Compound; Space group; System; Functional; Remark; Result
Ti2CSb; P63/mmc; (10-10) surface, 11.1 Å film; r2SCAN+SOC; -; computed band gap 0.0 eV
Rh6SrGe3Si; P-6m2, hexagonal; Sb dopant on a Si site, site fraction 1/6; DFT-PBEsol; -; substitution energy 1.7 eV
TlHSnF6; P1; neutral F vacancy (site 6 of 6), 36-atom cell; optPBE-vdW; -; "computed widest gap near the Fermi level 1.877 eV; computed gap between filled and empty levels 0.300 eV"
WNb2TaS8; Pmm2, orthorhombic; Br dopant on a S site (next to 1 Nb and 2 Ta), site fraction 1/16; optB88-vdW; -; density of states within about 0.4 eV of the Fermi level 0.451 states/eV per atom
Ni2CoFe; Pm, monoclinic; -; DFT-r2SCAN; -; "density 8.803 g/cm³; mean distance to the nearest neighbour 2.443 Å; lattice constant a 5.169 Å; lattice constant b 3.276 Å; lattice constant c 8.175 Å; β of the conventional cell 108.4 °"
TaCo4Al5; P4/mmm; (110) surface, 6.0 Å film; mBEEF; -; density of states within about 0.2 eV of the Fermi level 0.824 states/eV per atom
Co3Sn2; C2/m; Sb substituting for Sn (6-fold site), 1 in 12; DFT-r2SCAN; doubtful; "density of states within about 0.4 eV of the Fermi level 0.580 states/eV per atom; spin polarisation near the Fermi level -39.43 %; net spin moment of the cell 27.9 μB"
Ga3ZnCa; I-4m2, tetragonal; (100) slab, thickness t = 8.3 Å; DFT-HSE06; -; work function 3.9 eV
M-YTaO4; C2/c; Br substituting for O (3-fold site), 1 in 16; DD-PBE0; doubtful: differences from other cells or methods may come from unequal k-meshes, smearings or other settings; largest spin moment on one atom 0.295 μB
Ag3O4; P21/c; (010) surface, 4.6 Å film; DFT-r2SCAN; -; work function 6.5 eV
Ga3Au4La2Sb; P-4m2, tetragonal; neutral Ga antisite on the La site, 30-atom simulation cell, with respect to the elemental phases; DFT-PBEsol; -; defect formation energy 3.6 eV
Cu2SiSe3; Cmc2_1, orthorhombic; (100) slab, thickness t = 17.2 Å; MACE-MPA-0 (machine-learned potential); -; surface energy 0.2 J/m2